CH3C(CH3)O adsorbed on Si/Ti-terminated C54-TiSi2(131) (axes a < b < c) | optB88-vdW//rev-vdW-DF2 (remark: the same calculation in rev-vdW-DF2 missed its lab check on binding energies) | adsorption free energy in the harmonic approximation at 200 °C and 10 Pa -0.67 eV | adsorption free energy in the harmonic approximation at 300 °C and 10 Pa -0.38 eV | adsorption free energy in the harmonic approximation at 400 °C and 10 Pa -0.10 eV
WOBr adsorbed on W(110) | rev-vdW-DF2 (remark: this method missed its lab check on binding energies) | adsorption free energy in the harmonic approximation at 200 °C and 10 Pa -5.24 eV | adsorption free energy in the harmonic approximation at 300 °C and 10 Pa -4.94 eV | adsorption free energy in the harmonic approximation at 400 °C and 10 Pa -4.64 eV
Al(C₂H₅)I₂ surface species on an Al₃Ta(110) slab with aluminum termination | r2SCAN+rVV10//rev-vdW-DF2 (remark: the same calculation in rev-vdW-DF2 missed its lab check on binding energies) | adsorption free energy in the harmonic approximation at 200 °C and 10 Pa -0.92 eV | adsorption free energy in the harmonic approximation at 300 °C and 10 Pa -0.63 eV | adsorption free energy in the harmonic approximation at 400 °C and 10 Pa -0.35 eV
MoF₃ on Mo(110) | RPBE//rev-vdW-DF2 (remark: the same calculation in rev-vdW-DF2 missed its lab check on binding energies; some starts fell apart, so it may be short-lived) | adsorption free energy in the harmonic approximation at 200 °C and 10 Pa -1.63 eV | adsorption free energy in the harmonic approximation at 300 °C and 10 Pa -1.34 eV | adsorption free energy in the harmonic approximation at 400 °C and 10 Pa -1.06 eV
Ir(211) with adsorbed SiH₃OC(CF₃)(CHC(CF₃)(O)) | r2SCAN+rVV10//rev-vdW-DF2 (remark: the same calculation in rev-vdW-DF2 missed its lab check on binding energies; some starts fell apart, so it may be short-lived) | adsorption free energy in the harmonic approximation at 200 °C and 10 Pa -1.77 eV | adsorption free energy in the harmonic approximation at 300 °C and 10 Pa -1.46 eV | adsorption free energy in the harmonic approximation at 400 °C and 10 Pa -1.14 eV
SiI₄ adsorbed at the Ru/Si-terminated (110) face of CsCl-type RuSi | r2SCAN+rVV10//rev-vdW-DF2 (remark: the same calculation in rev-vdW-DF2 missed its lab check on binding energies; a pose with a barely broken bond is lower; some starts fell apart, so it may be short-lived) | adsorption free energy in the harmonic approximation at 200 °C and 10 Pa -0.08 eV | adsorption free energy in the harmonic approximation at 300 °C and 10 Pa 0.18 eV | adsorption free energy in the harmonic approximation at 400 °C and 10 Pa 0.43 eV
Al(C₂H₅)I₂ adsorbed on an aluminum-terminated γ-TiAl(110) slab | RPBE//rev-vdW-DF2 (remark: the same calculation in rev-vdW-DF2 missed its lab check on binding energies; some starts fell apart, so it may be short-lived) | adsorption free energy in the harmonic approximation at 200 °C and 10 Pa 0.42 eV | adsorption free energy in the harmonic approximation at 300 °C and 10 Pa 0.70 eV | adsorption free energy in the harmonic approximation at 400 °C and 10 Pa 0.98 eV
BH3 adsorbed on Ru(0001) | RPBE//rev-vdW-DF2 (remark: the same calculation in rev-vdW-DF2 missed its lab check on binding energies) | adsorption free energy in the harmonic approximation at 200 °C and 10 Pa -1.18 eV | adsorption free energy in the harmonic approximation at 300 °C and 10 Pa -0.93 eV | adsorption free energy in the harmonic approximation at 400 °C and 10 Pa -0.68 eV
MoOCl₃ adspecies on the Si termination of tetragonal MoSi₂(112) | RPBE//rev-vdW-DF2 (remark: the same calculation in rev-vdW-DF2 missed its lab check on binding energies; some starts fell apart, so it may be short-lived) | adsorption free energy in the harmonic approximation at 200 °C and 10 Pa 0.11 eV | adsorption free energy in the harmonic approximation at 300 °C and 10 Pa 0.42 eV | adsorption free energy in the harmonic approximation at 400 °C and 10 Pa 0.73 eV
adsorbed AlH₂(CH₃) on Al-terminated θ-CuAl₂(001) | rev-vdW-DF2 (remark: this method missed its lab check on binding energies) | adsorption free energy in the harmonic approximation at 200 °C and 10 Pa -0.57 eV | adsorption free energy in the harmonic approximation at 300 °C and 10 Pa -0.31 eV | adsorption free energy in the harmonic approximation at 400 °C and 10 Pa -0.05 eV
CoCl₂ surface species on a CoSi₂(111) slab with silicon termination | optB88-vdW//rev-vdW-DF2 (remark: the same calculation in rev-vdW-DF2 missed its lab check on binding energies) | adsorption free energy in the harmonic approximation at 200 °C and 10 Pa -2.02 eV | adsorption free energy in the harmonic approximation at 300 °C and 10 Pa -1.74 eV | adsorption free energy in the harmonic approximation at 400 °C and 10 Pa -1.47 eV
HCHO adsorbed on Rh(211) | RPBE//rev-vdW-DF2 (remark: the same calculation in rev-vdW-DF2 missed its lab check on binding energies) | adsorption free energy in the harmonic approximation at 200 °C and 10 Pa 0.39 eV | adsorption free energy in the harmonic approximation at 300 °C and 10 Pa 0.64 eV | adsorption free energy in the harmonic approximation at 400 °C and 10 Pa 0.88 eV
CH₃CHCH₂ adsorbed on Al₃Sc(111) exposing both Al and Sc atoms | rev-vdW-DF2 (remark: this method missed its lab check on binding energies) | adsorption free energy in the harmonic approximation at 200 °C and 10 Pa 0.44 eV | adsorption free energy in the harmonic approximation at 300 °C and 10 Pa 0.71 eV | adsorption free energy in the harmonic approximation at 400 °C and 10 Pa 0.98 eV
Ni(iPr-dad)2 adsorbed on Ni/Si-terminated NiSi(111), iPr-dad: 1,4-diisopropyl-1,4-diazabutadiene | r2SCAN+rVV10//rev-vdW-DF2 (remark: the same calculation in rev-vdW-DF2 missed its lab check on binding energies) | adsorption free energy in the harmonic approximation at 200 °C and 10 Pa -0.45 eV | adsorption free energy in the harmonic approximation at 300 °C and 10 Pa -0.11 eV | adsorption free energy in the harmonic approximation at 400 °C and 10 Pa 0.22 eV
SiI₃CH₃ on Cu(111) | r2SCAN+rVV10//rev-vdW-DF2 (remark: the same calculation in rev-vdW-DF2 missed its lab check on binding energies) | adsorption free energy in the harmonic approximation at 200 °C and 10 Pa 0.16 eV | adsorption free energy in the harmonic approximation at 300 °C and 10 Pa 0.41 eV | adsorption free energy in the harmonic approximation at 400 °C and 10 Pa 0.67 eV
C₂H₄ adsorption on Ni-terminated δ-Ni₂Si(100), axes ordered b < a < c | RPBE//rev-vdW-DF2 (remark: the same calculation in rev-vdW-DF2 missed its lab check on binding energies) | adsorption free energy in the harmonic approximation at 200 °C and 10 Pa 0.39 eV | adsorption free energy in the harmonic approximation at 300 °C and 10 Pa 0.62 eV | adsorption free energy in the harmonic approximation at 400 °C and 10 Pa 0.85 eV
cod adsorbed on Pt(111), cod: 1,5-cyclooctadiene | rev-vdW-DF2 (remark: this method missed its lab check on binding energies) | adsorption free energy in the harmonic approximation at 200 °C and 10 Pa -0.73 eV | adsorption free energy in the harmonic approximation at 300 °C and 10 Pa -0.42 eV | adsorption free energy in the harmonic approximation at 400 °C and 10 Pa -0.11 eV
SiF₂ surface species on a Mo₅Si₃(110) slab with silicon termination | optB88-vdW//rev-vdW-DF2 (remark: the same calculation in rev-vdW-DF2 missed its lab check on binding energies) | adsorption free energy in the harmonic approximation at 200 °C and 10 Pa -0.92 eV | adsorption free energy in the harmonic approximation at 300 °C and 10 Pa -0.67 eV | adsorption free energy in the harmonic approximation at 400 °C and 10 Pa -0.42 eV
HN(CH₃)₂ surface species on an Al₃Ti(110) slab with aluminum termination | RPBE//rev-vdW-DF2 (remark: the same calculation in rev-vdW-DF2 missed its lab check on binding energies) | adsorption free energy in the harmonic approximation at 200 °C and 10 Pa 0.77 eV | adsorption free energy in the harmonic approximation at 300 °C and 10 Pa 1.02 eV | adsorption free energy in the harmonic approximation at 400 °C and 10 Pa 1.27 eV
SiF₃I* on Si-terminated PtSi(011) (setting with b < a < c) | rev-vdW-DF2 (remark: this method missed its lab check on binding energies) | adsorption free energy in the harmonic approximation at 200 °C and 10 Pa 0.89 eV | adsorption free energy in the harmonic approximation at 300 °C and 10 Pa 1.13 eV | adsorption free energy in the harmonic approximation at 400 °C and 10 Pa 1.37 eV
adsorbed Al(CH₃CH(CH₂)CH₃)F₂ on the mixed Al–Ni-terminated (110) facet of NiAl | r2SCAN+rVV10//rev-vdW-DF2 (remark: the same calculation in rev-vdW-DF2 missed its lab check on binding energies) | adsorption free energy in the harmonic approximation at 200 °C and 10 Pa -0.79 eV | adsorption free energy in the harmonic approximation at 300 °C and 10 Pa -0.50 eV | adsorption free energy in the harmonic approximation at 400 °C and 10 Pa -0.22 eV
MoF3 adsorbed on Si-terminated Mo3Si(110) | optB88-vdW//rev-vdW-DF2 (remark: the same calculation in rev-vdW-DF2 missed its lab check on binding energies) | adsorption free energy in the harmonic approximation at 200 °C and 10 Pa -2.30 eV | adsorption free energy in the harmonic approximation at 300 °C and 10 Pa -2.02 eV | adsorption free energy in the harmonic approximation at 400 °C and 10 Pa -1.74 eV
HMe-amd adsorbed on Co(0001), HMe-amd: N,N'-dimethylacetamidine | rev-vdW-DF2 (remark: this method missed its lab check on binding energies) | adsorption free energy in the harmonic approximation at 200 °C and 10 Pa -0.01 eV | adsorption free energy in the harmonic approximation at 300 °C and 10 Pa 0.30 eV | adsorption free energy in the harmonic approximation at 400 °C and 10 Pa 0.61 eV
EtCpH adsorbed on Al/Co-terminated CoAl(110), EtCpH: 1-ethylcyclopentadiene | rev-vdW-DF2 (remark: this method missed its lab check on binding energies) | adsorption free energy in the harmonic approximation at 200 °C and 10 Pa -0.54 eV | adsorption free energy in the harmonic approximation at 300 °C and 10 Pa -0.24 eV | adsorption free energy in the harmonic approximation at 400 °C and 10 Pa 0.07 eV
SiF₃I adsorbed on CoSi(100) exposing both Co and Si atoms | rev-vdW-DF2 (remark: this method missed its lab check on binding energies) | adsorption free energy in the harmonic approximation at 200 °C and 10 Pa 0.50 eV | adsorption free energy in the harmonic approximation at 300 °C and 10 Pa 0.74 eV | adsorption free energy in the harmonic approximation at 400 °C and 10 Pa 0.98 eV
SiH2I2 adsorbed on Si-terminated HfSi(210) (axes b < c < a) | optB88-vdW//rev-vdW-DF2 (remark: the same calculation in rev-vdW-DF2 missed its lab check on binding energies; some starts fell apart, so it may be short-lived) | adsorption free energy in the harmonic approximation at 200 °C and 10 Pa -0.69 eV | adsorption free energy in the harmonic approximation at 300 °C and 10 Pa -0.42 eV | adsorption free energy in the harmonic approximation at 400 °C and 10 Pa -0.15 eV
CH₃C(O)CHCCH₂ surface species on a NiSi₂(111) slab with silicon termination | r2SCAN+rVV10//rev-vdW-DF2 (remark: the same calculation in rev-vdW-DF2 missed its lab check on binding energies) | adsorption free energy in the harmonic approximation at 200 °C and 10 Pa -1.59 eV | adsorption free energy in the harmonic approximation at 300 °C and 10 Pa -1.26 eV | adsorption free energy in the harmonic approximation at 400 °C and 10 Pa -0.94 eV
CO adsorbed on Sc/Si-terminated ScSi(010) (axes c < a < b) | rev-vdW-DF2 (remark: this method missed its lab check on binding energies; the program warned about an electronic state) | adsorption free energy in the harmonic approximation at 200 °C and 10 Pa -0.49 eV | adsorption free energy in the harmonic approximation at 300 °C and 10 Pa -0.25 eV | adsorption free energy in the harmonic approximation at 400 °C and 10 Pa -0.01 eV
cyclopentadiene adsorbed on Si/Ti-terminated Ti₅Si₃(0001) | optB88-vdW//rev-vdW-DF2 (remark: the same calculation in rev-vdW-DF2 missed its lab check on binding energies; the program warned about an electronic state) | adsorption free energy in the harmonic approximation at 200 °C and 10 Pa -0.77 eV | adsorption free energy in the harmonic approximation at 300 °C and 10 Pa -0.49 eV | adsorption free energy in the harmonic approximation at 400 °C and 10 Pa -0.22 eV
RuO₄ surface species on a RuAl(100) slab with aluminum termination | rev-vdW-DF2 (remark: this method missed its lab check on binding energies; the surface itself rearranges) | adsorption free energy in the harmonic approximation at 200 °C and 10 Pa -6.47 eV | adsorption free energy in the harmonic approximation at 300 °C and 10 Pa -6.18 eV | adsorption free energy in the harmonic approximation at 400 °C and 10 Pa -5.90 eV
AlH₃ adsorbed on IrAl(110) exposing both Al and Ir atoms | rev-vdW-DF2 (remark: this method missed its lab check on binding energies; a bond is so stretched that an adsorbate may be little more than its pieces) | adsorption free energy in the harmonic approximation at 200 °C and 10 Pa -2.52 eV | adsorption free energy in the harmonic approximation at 300 °C and 10 Pa -2.29 eV | adsorption free energy in the harmonic approximation at 400 °C and 10 Pa -2.06 eV